Simulation summary

HSE06 on r2SCAN geometries predicts that a Ga atom (bonded to 4 O; 3.06 Å from the defect) at interstitial H (charge -1; as H on metal; nearest metals In at 1.9 Å, In at 2.1 Å, Ga at 3.1 Å, Zn at 3.3 Å and Zn at 3.5 Å) in underdense amorphous InGaZnO$_{4}$ of density 5.24 g/cm³ (remark: such values missed their lab check; a learned potential made the glass; usually not the lowest form at this charge; the sign means little, as η is near 1) has a ⁷¹Ga NMR quadrupolar coupling parameter C_Q of -12.1 MHz.
LAK on r2SCAN geometries predicts that a Ga atom (bonded to 5 O; 3.75 Å from the defect) at interstitial H (charge -1; as a hydroxyl; nearest metals Ga at 2.4 Å, Ga at 2.7 Å, Ga at 3.6 Å, Ga at 3.7 Å and Ga at 3.7 Å) in amorphous Ga2O3 (remark: such values missed their lab check; a learned potential made the glass; metals trap two of the electrons, and in HSE06 such forms are almost never as stable as charge +1) has a ⁷¹Ga NMR quadrupolar coupling parameter C_Q of -28.3 MHz.